DFT results

Within HISS + one-dimensional multiphonon theory with HSE06 coupling, Tc on In's site in bixbyite In2O3 in Ia-3 (on the In site with 6 O neighbours at a mean 2.19 Å, net spin 2 μB at charge +2 and 3 μB at charge +1, in a metastable form at charge +1) (remark: the host also self-traps holes; the repulsion is overstated; such values missed their lab check badly, and real capture can be far faster) is found to have a hole capture cross section by direct multiphonon emission at 300 K for the defect in charge state +1 of 9.8e-22 cm².
F on O's site in HfZrO4 in Pc (on the O site with 1 Hf + 2 Zr neighbours at a mean 2.11 Å, net spin 0 μB at charge +1 and 1 μB at charge 0, in a metastable form at charge +1) was studied in HISS + one-dimensional multiphonon theory with HSE06 coupling (remark: from an extrapolated curve; near or past the s-wave limit, so it only shows fast capture; such values missed their lab check badly, and real capture can be far faster), where its direct NMP electron capture cross section, 300 K, charge state +1 equals 1.1e-13 cm².
Within r²SCAN + one-dimensional multiphonon theory with HSE06 coupling, interstitial Al in wurtzite AlN in P63mc (net spin 0 μB at charge +1 and 1 μB at charge 0) (remark: other routes probably dominate; such values missed their lab check badly, and real capture can be far faster) is found to have a direct NMP electron capture cross section, 300 K, charge state +1 of 2.2e-16 cm².
Bi_Y in C-type yttrium oxide (Y site type: 6 × O at mean 2.28 Å, spin polarization 1 μB at q = -3 and 0 μB at q = -4) was studied in HSE06 + one-dimensional multiphonon theory (remark: one charge is never the lowest (negative U); it has rearranged away from the named sites; the same atoms are lower as another defect; the repulsion is overstated; such values missed their lab check badly, and real capture can be far faster), where its direct NMP electron capture cross section, 300 K, charge state -3 equals 6.6e-24 cm², its direct NMP electron capture cross section, 450 K, charge state -3 equals 6.3e-23 cm², its electron capture coefficient C_n at 300 K by direct multiphonon capture, initial charge state -3 equals 1.1e-16 cm³/s and its activation energy of the electron capture cross-section near 300 K, charge state -3 equals 0.16 eV.
Within r²SCAN + one-dimensional multiphonon theory with HSE06 coupling, the In_Ga–v_Ga center in GaN (gallium nitride) (total magnetic moment 1 μB for q = -2 and 0 μB for q = -3) (remark: such values missed their lab check badly, and real capture can be far faster) is found to have a direct NMP electron capture cross section, 300 K, charge state -2 of 1.4e-19 cm².
The C_O–v_O center in m-hafnium oxide (4-fold Hf-coordinated O site (mean distance 2.20 Å) and 3-fold Hf-coordinated O site (mean distance 2.08 Å), total magnetic moment 1 μB for q = +1 and 0 μB for q = 0) was studied in r²SCAN + one-dimensional multiphonon theory with HSE06 coupling (remark: one charge is never the lowest (negative U); the host also self-traps holes; such values missed their lab check badly, and real capture can be far faster), where its hole capture cross section by direct multiphonon emission at 300 K for the defect in charge state 0 equals 1e-17 cm².
Within HISS + one-dimensional multiphonon theory with HSE06 coupling, Rh_Sn in rutile tin dioxide in P42/mnm (total magnetic moment 1 μB for q = 0 and 0 μB for q = -1) (remark: other routes probably dominate; such values missed their lab check badly, and real capture can be far faster) is found to have a direct NMP electron capture cross section, 300 K, charge state 0 of 2.2e-20 cm² and a hole capture cross section by direct multiphonon emission at 300 K for the defect in charge state -1 of 1.1e-20 cm².
Mn on Si's site in 3C-SiC in F-43m (net spin 3 μB at charge 0 and 4 μB at charge -1) was studied in r²SCAN + one-dimensional multiphonon theory with HSE06 coupling (remark: from an extrapolated curve; other routes probably dominate; such values missed their lab check badly, and real capture can be far faster), where its hole capture cross section by direct multiphonon emission at 300 K for the defect in charge state -1 equals 1.5e-20 cm².
Within r²SCAN + one-dimensional multiphonon theory with HSE06 coupling, the C_O–v_O center in monoclinic gallium oxide (O sites: CN = 3 to Ga, d_avg = 1.91 Å, and CN = 4 to Ga, d_avg = 2.01 Å, M = 1 μB (q = +1), 0 μB (q = 0), metastable at q = +1) (remark: one charge is never the lowest (negative U); the host also self-traps holes; such values missed their lab check badly, and real capture can be far faster) is found to have a hole capture cross section by direct multiphonon emission at 300 K for the defect in charge state 0 of 4.5e-16 cm².
Within HSE06 + one-dimensional multiphonon theory, Zr on Si's site next to interstitial H in alpha-quartz SiO2 in P3221 (net spin 1 μB at charge 0 and 0 μB at charge -1, in a metastable form at charge -1) (remark: one charge is never the lowest (negative U); one vibration describes it poorly; other routes probably dominate; such values missed their lab check badly, and real capture can be far faster) is found to have a hole capture cross section by direct multiphonon emission at 300 K for the defect in charge state -1 of 7.2e-24 cm², a hole capture cross section by direct multiphonon emission at 150 K for the defect in charge state -1 of 8.2e-24 cm², a hole capture cross section by direct multiphonon emission at 450 K for the defect in charge state -1 of 1.3e-23 cm², a hole trapping coefficient at 300 K via direct multiphonon emission, trap charge state -1 prior to capture of 4.1e-17 cm³/s and an E_a(σ_p) near 300 K, q = -1 before capture of 0.02 eV.
The Au_Si–Li_i center in Si (silicon) (total magnetic moment 1 μB for q = -1 and 0 μB for q = -2) was studied in r²SCAN + one-dimensional multiphonon theory with HSE06 coupling (remark: one charge would lose its carrier to a band; from an extrapolated curve; such values missed their lab check badly, and real capture can be far faster), where its direct NMP electron capture cross section, 300 K, charge state -1 equals 4.8e-19 cm².
Within r²SCAN + one-dimensional multiphonon theory with HSE06 coupling, P_i in GaP (gallium phosphide) (spin magnetic moments of 0 and 1 μB in charge states +1 and 0, respectively, metastable in charge state +1) (remark: such values missed their lab check badly, and real capture can be far faster) is found to have a hole capture cross section by direct multiphonon emission at 300 K for the defect in charge state 0 of 1.6e-15 cm².
Within HSE06 + one-dimensional multiphonon theory, Bi on Zr's site in monoclinic ZrO2 in P21/c (net spin 0 μB at charge +1 and 1 μB at charge 0) (remark: one charge is never the lowest (negative U); from an extrapolated curve; other routes probably dominate; such values missed their lab check badly, and real capture can be far faster) is found to have a direct NMP electron capture cross section, 300 K, charge state +1 of 4.8e-21 cm², a direct NMP electron capture cross section, 150 K, charge state +1 of 2.2e-21 cm², a direct NMP electron capture cross section, 450 K, charge state +1 of 2.4e-20 cm², an electron capture coefficient C_n at 300 K by direct multiphonon capture, initial charge state +1 of 3.2e-14 cm³/s and an activation energy of the electron capture cross-section near 300 K, charge state +1 of 0.08 eV.
Within HISS + one-dimensional multiphonon theory with HSE06 coupling, Ru_i in GaAs (gallium arsenide) (total magnetic moment 1 μB for q = +1 and 2 μB for q = 0) (remark: from an extrapolated curve; other routes probably dominate; such values missed their lab check badly, and real capture can be far faster) is found to have a hole capture cross section by direct multiphonon emission at 300 K for the defect in charge state 0 of 1.6e-22 cm².
Within DD-r²SCAN + one-dimensional multiphonon theory with HSE06 coupling, Co on La's site in hexagonal La2O3 in P-3m1 (net spin 4 μB at charge 0 and 3 μB at charge -1) (remark: depends on where the coupling is taken; such values missed their lab check badly, and real capture can be far faster) is found to have a direct NMP electron capture cross section, 300 K, charge state 0 of 2.4e-24 cm².
Within HSE06 + one-dimensional multiphonon theory, Li_Al in alpha-alumina (total magnetic moment 2 μB for q = +2 and 1 μB for q = +1) (remark: the carrier changes its orbital on the way; from an extrapolated curve; such values missed their lab check badly, and real capture can be far faster) is found to have a hole capture cross section by direct multiphonon emission at 300 K for the defect in charge state +1 of 8.4e-21 cm², a hole capture cross section by direct multiphonon emission at 150 K for the defect in charge state +1 of 3.7e-22 cm², a hole capture cross section by direct multiphonon emission at 450 K for the defect in charge state +1 of 6.5e-20 cm², a hole trapping coefficient at 300 K via direct multiphonon emission, trap charge state +1 prior to capture of 6.7e-14 cm³/s and an E_a(σ_p) near 300 K, q = +1 before capture of 0.13 eV.
Vanadium substituting for Ti in rutile (titanium dioxide) (total magnetic moment 1 μB for q = 0 and 2 μB for q = -1) was studied in r²SCAN + one-dimensional multiphonon theory with HSE06 coupling (remark: depends on the cell's size; the host also self-traps holes; other routes probably dominate; depends on where the coupling is taken; such values missed their lab check badly, and real capture can be far faster), where its hole capture cross section by direct multiphonon emission at 300 K for the defect in charge state -1 equals 2.9e-19 cm².
P_Se in ZnSe (zinc selenide) (total magnetic moment 1 μB for q = 0 and 0 μB for q = -1) was studied in HSE06 + one-dimensional multiphonon theory (remark: from an extrapolated curve; near or past the s-wave limit, so it only shows fast capture; such values missed their lab check badly, and real capture can be far faster), where its hole capture cross section by direct multiphonon emission at 300 K for the defect in charge state -1 equals 8.9e-13 cm², its hole capture cross section by direct multiphonon emission at 150 K for the defect in charge state -1 equals 1.6e-12 cm², its hole capture cross section by direct multiphonon emission at 450 K for the defect in charge state -1 equals 5.8e-13 cm², its hole trapping coefficient at 300 K via direct multiphonon emission, trap charge state -1 prior to capture equals 1.1e-05 cm³/s and its E_a(σ_p) near 300 K, q = -1 before capture equals -0.03 eV.
Within r²SCAN + one-dimensional multiphonon theory with HSE06 coupling, the C_Si–Ti_Si center in β-silicon nitride (spin magnetic moments of 0 and 1 μB in charge states 0 and -1, respectively, metastable in charge state 0) (remark: from an extrapolated curve; other routes probably dominate; depends on where the coupling is taken; such values missed their lab check badly, and real capture can be far faster) is found to have a direct NMP electron capture cross section, 300 K, charge state 0 of 3.3e-22 cm².
Within DD-r²SCAN + one-dimensional multiphonon theory with HSE06 coupling, Al on C's site next to interstitial H in C in Fd-3m (net spin 1 μB at charge -1 and 0 μB at charge -2) (remark: the pair isn't bound at some charges; such values missed their lab check badly, and real capture can be far faster) is found to have a direct NMP electron capture cross section, 300 K, charge state -1 of 2.7e-19 cm².
F_O in zircon (ZrSiO4) (spin magnetic moments of 1 and 0 μB in charge states 0 and -1, respectively, metastable in charge state 0) was studied in r²SCAN + one-dimensional multiphonon theory with HSE06 coupling (remark: one charge is never the lowest (negative U); other routes probably dominate; such values missed their lab check badly, and real capture can be far faster), where its hole capture cross section by direct multiphonon emission at 300 K for the defect in charge state -1 equals 2.2e-23 cm².
Within HISS + one-dimensional multiphonon theory with HSE06 coupling, the Ag_Zn–v_O center in ZnO (zinc oxide) (total magnetic moment 0 μB for q = +1 and 1 μB for q = 0) (remark: one charge is never the lowest (negative U); from an extrapolated curve; near or past the s-wave limit, so it only shows fast capture; such values missed their lab check badly, and real capture can be far faster) is found to have a direct NMP electron capture cross section, 300 K, charge state +1 of 2.8e-12 cm².